Computed values

Calculations on a neutral La vacancy defect (VLa) (site 1 of 2) in rhombohedral strontium lanthanum hafnium oxide SrLa$_{2}$HfO$_{6}$ (#146) (40-atom host supercell) with HISS yield a computed gap between filled and empty levels of 3.159 eV, a net spin moment of the cell of 3 μB and a largest spin moment on one atom of 0.628 μB. With r2SCAN meta-GGA, we obtain for an orthorhombic Ag$_{2}$GeS$_{2}$Se(100) slab (#36) (thickness t = 17.7 Å) a computed smallest direct gap of 1.198 eV. Calculations on a cubic manganese rhodium telluride MnRhTe(110) slab (#216) (thickness t = 8.6 Å) with WC yield a magnetic moment of 1.3 μB/atom. Calculations on the (010) surface of Fe3Al2 (Fdd2) (6.1 Å film) with HISS (remark: doubtful: the cells may differ in a second way, such as a distortion that only some of them made, so their differences needn't come from the stated change) yield a work function of 4.4 eV.